First-principles data

amorphous oxide of In and Zn in the atomic ratio 1:3, Zn atom (bonded to 4 O; 3.08 Å from the defect) at an O vacancy (charge 0; the missing O was bonded to 1 In and 3 Zn; nearest metals Zn at 1.4 Å, Zn at 1.8 Å, In at 2.0 Å, Zn at 2.5 Å and Zn at 3.1 Å) by LAK on r2SCAN geometries (remark: such values missed their lab check; a learned potential made the glass; the structure isn't a minimum in HSE06) => ⁶⁷Zn NMR quadrupolar coupling parameter C_Q 14.4 MHz
dissociation of an isolated BH<sub>2</sub>(OH) molecule into BH(OH) and H⁻ upon capture of a free electron by ωB97M-V//ωB97X-D3(BJ) (remark: not checked against measurements) => thermochemical reaction threshold ΔE(0 K) 3.69 eV
Tl2PdSe2 (Pbam), r2SCAN structure, axes c < a < b by r2SCAN meta-GGA (remark: without dispersion, so weakly bound layers or chains may lie too far apart; its Fermi surface is small, so slight doping could change this greatly; it has a gap, or nearly one, in some functional, so may be no metal) => ⟨v<sub>F</sub>⟩ 2.36 ×10⁵ m/s
zincblende BAs, H interstitial, most favourable atomic arrangement for each defect charge by HSE06 hybrid DFT (remark: not checked against measurements) => (+/0) level relative to the valence band maximum 0.63 eV, linear pressure coefficient of ε(+1/0) − E<sub>VBM</sub> 7 meV/GPa, linear pressure coefficient of E<sub>CBM</sub> − ε(+1/0) -13 meV/GPa
cubic In<sub>2</sub>O<sub>3</sub>, K substitutional on In, 8a site, CN = 6 (O), d<sub>avg</sub> = 2.18 Å by r2SCAN meta-GGA (remark: the spin is unsure) => no. of unpaired e⁻ (charge 0) 2, no. of unpaired e⁻ (charge -1) 1, no. of unpaired e⁻ (charge -2) 0.0
Al vacancy on Al/Ta-terminated D022 Al3Ta(112), ideal truncation of the bulk crystal by RPBE + transition-state theory with r2SCAN vibrations (remark: the same calculation in r2SCAN missed its lab check on pure metals' adatoms; its lowest form is Ta vacancy plus Ta on Al's site) => log10[D<sub>d</sub> (cm²/s)] across [11-1] at T = 300 °C -16.4, log10 of the surface-layer thickness–diffusivity product for mass transport (δD, cm^3 s^-1), 100 °C, across [11-1], at exact stoichiometry -45.9, log10 of the surface-layer thickness–diffusivity product for mass transport (δD, cm^3 s^-1), 300 °C, across [11-1], at exact stoichiometry -33.0, log10 of the surface-layer thickness–diffusivity product for mass transport (δD, cm^3 s^-1), 400 °C, across [11-1], at exact stoichiometry -29.4
reaction 2 Ir(C2H4)2Cp(g) + 9 AlH3(N(CH3)3)(g) → Ir2Al9(s) + 2 CpH(g) + 9 N(CH3)3(g) + 4 C2H4(g) + 25/2 H2(g) by r2SCAN+rVV10//rev-vdW-DF2 (remark: this method missed its lab check, putting depositions too far uphill) => ΔE<sub>rxn</sub> (electronic) -5.45 eV, ΔG at 200 °C with each gas at 1 bar -16.01 eV, ΔG at 300 °C with each gas at 1 bar -18.07 eV, ΔG at 400 °C with each gas at 1 bar -20.14 eV
aqueous conversion of [Zn(C6H5O7)(OH)(H2O)]²⁻ (trigonal bipyramidal, singlet, ligand bound by 1 alcohol OH and 2 carboxyl O, protonated at coordinated alcohol O) to [Zn(C6H5O7)(OH)]²⁻ (tetrahedral, singlet, ligand bound by 1 alcohol OH and 2 carboxyl O, protonated at coordinated alcohol O), balanced by liquid water; ligand, in any protonation state: citrate by ωB97M-V/SMD//B3LYP-D4 with 12 explicit outer waters and a learned potential's vibrations (remark: not checked against measurements; unsure by about 10 kJ/mol) => ΔG° at 25 °C 21.0 kJ/mol
gas-phase reaction AlCpI2 → AlI2 + Cp by a collision-limit estimate on CCSD(T)//PBE0-D3(BJ) with Lindemann falloff (remark: not checked against measurements) => lg(k<sub>upper</sub> / s⁻¹) at 300 °C, 100 Pa of N<sub>2</sub> -9.7
Si(111):H (1 H per topmost Si), ordered monolayer of the alkene C14H25F3 (Si-H* + R-CH=CH2 → Si-CH2CH2R*, R = 12,12,12-trifluorododecyl) by rev-vdW-DF2 (remark: this kind of calculation missed its lab check) => packing density with the lower energy per molecule (3.13 vs. 3.91) 3.91 molecules/nm²
surface reaction Ni(CH<sub>2</sub>CHCH<sub>2</sub>)(CH<sub>2</sub>CHCH)_ads → Ni(CH<sub>2</sub>CHCH<sub>2</sub>)_ads + CH<sub>2</sub>CHCH_ads over Ni(111) by harmonic transition-state theory on rev-vdW-DF2 (remark: this method missed its lab check on barriers; the saddle has no imaginary mode on a rigid slab) => 200 °C forward rate constant, log10(k/s⁻¹) 7.5, 300 °C forward rate constant, log10(k/s⁻¹) 8.3, 400 °C forward rate constant, log10(k/s⁻¹) 8.9, common logarithm of the rate constant of the back reaction in s⁻¹ per site, at 300 °C and unit coverages 10.4
vacancy-compensated antipolar Pbca-Hf<sub>0.5</sub>Zr<sub>0.5</sub>O<sub>2</sub> (6.25 cation% Y, 6.25 cation% Ga, 3.12% of O sites vacant), relaxed lattice parameters and positions (zero stress), one Hf<sub>14</sub>Zr<sub>14</sub>Y<sub>2</sub>Ga<sub>2</sub>O<sub>62</sub> SQS, no configurational averaging by GGA-PBEsol (remark: not checked against measurements) => ΔE vs. Pca2_1 4.0 meV per formula unit